Task: estimate the GGA-PBEsol result for intergranular oxygen diffusion along the Σ3(111)[1-10] symmetrical tilt boundary in fcc rhodium (remark: the same calculation in r2SCAN missed its lab check).
Answer: interstitial O migration energy along [1-10] 1.38 eV and interstitial O migration energy along [11-2] 1.38 eV

Q: What does r2SCAN-D4//ωB97X-D3(BJ) give for Cl-atom loss on electron ionization of gaseous CHCl2Br (products: CHClBr⁺ + Cl + 2 e⁻)?
A: The E_th (thermochemical, 0 K) is 11.22 eV.

Task: estimate the PBE0-D3(BJ)//ωB97X-D3(BJ) result for the gas-phase dissociative ionization e⁻ + Ru(C6H6)(C4H6) → Ru(C6H6) + 1,3-C4H6⁺ + 2 e⁻ (ligand: butadiene) (remark: not checked against measurements).
Answer: E_th (thermochemical, 0 K) 12.16 eV

Task: estimate the r2SCAN meta-GGA result for an O atom (bonded to 1 In, 1 Ga and 1 Zn; 3.27 Å from the defect) at interstitial H (charge -1; as a hydroxyl; nearest metals Zn at 2.5 Å, In at 2.7 Å, In at 2.7 Å, Ga at 2.9 Å and Ga at 3.6 Å) in a-InGaZnO4 at a low density of 4.75 g/cm³ (remark: not checked against measurements; a learned potential made the glass; it may ionize in a larger cell; metals trap two of the electrons, and in HSE06 such forms are almost never as stable as charge +1; without the cell's charged background, about 0.2 eV higher per unit of positive charge; with the core hole its sign may differ).
Answer: initial-state oxygen 1s core-electron binding energy minus its mean value in the film without defects -0.21 eV and ΔE_B(O 1s, initial state) with respect to the same site in the defect-free cell -0.12 eV

Task: estimate the HSE06 on r2SCAN geometries result for an O atom (bonded to 1 In and 2 Zn; 3.46 Å from the defect) at an O vacancy holding one H (charge -1; as H on metal; the missing O was bonded to 3 In; nearest metals In at 1.9 Å, In at 2.2 Å, In at 2.4 Å, In at 2.5 Å and Ga at 3.6 Å) in a-In–Ga–Zn–O with cation ratio In:Ga:Zn = 5:1:6 (remark: such values missed their lab check; a learned potential made the glass; it may ionize in a larger cell; metals trap two of the electrons, and in HSE06 such forms are almost never as stable as charge +1; includes a lasting rearrangement of the glass; the sign means little, as η is near 1).
Answer: C_Q(¹⁷O) -3.42 MHz

Q: What does r2SCAN+rVV10 give for a vacuum-separated HfO2 (001) slab containing 2 cation layers and constructed from the monoclinic structure (space group P21/c) (surface loading of 2 H2O for every 26 Å² of each face) (remark: not checked against measurements)?
A: The mean metal–ligand bond distance ⟨d⟩ in metal layer 1 numbered from the surface and averaged over the two faces is 2.130 Å.

Task: estimate the ωB97M-V//r2SCAN+rVV10 result for MeOH adsorbed on fluorinated monoclinic ZrO2(-111), with 18.0 F per nm² (associative (non-dissociative) adsorption at 0.75 nm⁻²) (remark: not checked against measurements; the surface is metastable, as it has a lower form; a bond of the surface opens).
Answer: adsorption energy, defined as E(adsorbate/surface) − E(surface) − E(free adsorbate) -1.30 eV

Task: estimate the LAK result for H_i in a stack of amorphous HfO2 between W(110) electrodes at 6.2 excess O per square nanometre (1.2 Å from the outermost atomic plane of the electrode at interface 1, 8.8×10¹³ cm⁻²) (remark: one site in one model).
Answer: defect-to-electrode electron transfer (Bader charge analysis) -0.37 and net Bader charge of the H atom -0.47 e

Q: What does ωB97M-V//ωB97X-D3(BJ) give for the ionizing collision of an electron with a free CFCl2 molecule producing CFCl + Cl⁺ + 2e (remark: not checked against measurements)?
A: The E_th (thermochemical, 0 K) is 15.47 eV.

Task: estimate the HSE06 ΔSCF on r2SCAN+rVV10 geometries result for an S atom (in CH3O3S; bonded to 3 O and C) of the adsorbed product of the step OH* + MeSO3H → O3SMe* + H2O on hydroxylated hexagonal La2O3(0001) with a surface OH concentration of 10.0 × 10¹⁴ cm⁻² (θ = 0.83 nm⁻²) (remark: not checked against measurements; one of several forms of this termination; the surface is metastable, as it has a lower form; the product may have lower forms; a little less sure, as it converged slowly).
Answer: S 2p3/2 core-level shift (CLS) referenced to S with 3 O and one C as bonded neighbors in the free methanesulfonic acid molecule -2.31 eV

Task: estimate the ωB97M-V/C-PCM//B3LYP-D4 result for the reaction in which H2O2 oxidizes the Si–Ge bond of Si(OSiH3)(GeH3)2-GeH3, a molecular model of SiGe underneath its native oxide, in water (with 3 extra water molecules treated explicitly, 1 mol L⁻¹ etchant, oxidation via a multistep mechanism) (remark: this method missed its lab check; ωB97M-V's barriers for Ge and SiGe are far above those from measured etch rates).
Answer: activation free energy at 25 °C (largest rise from the reactants or any earlier minimum) 108.2 kJ/mol and log10 of the Eyring rate constant per bond (s⁻¹) at 25 °C and 1 M etchant -6.2

Task: estimate the HISS result for hafnium on a lattice site in cubic diamond (C) (spin-polarized, total moment 0 μB at charge state 0 and 1 μB at charge state -1) (remark: such values missed their lab check).
Answer: Franck-Condon photoionization energy for electron release from charge -1 0.52 eV and classical (Franck-Condon) emission energy for radiative hole capture at charge -1 5.50 eV